[HSE] In3ZnPTe3Se in P1, no. 1: highest zone-centre vibration of the computed cell = 320.7 cm⁻¹, energy of mixing from ZnIn3PTe4 and ZnIn3PSe4 in the P1 structure = 4.508 meV/atom
[LDA] GaPGeS in P3m1, no. 156: highest zone-centre vibration of the computed cell = 384.2 cm⁻¹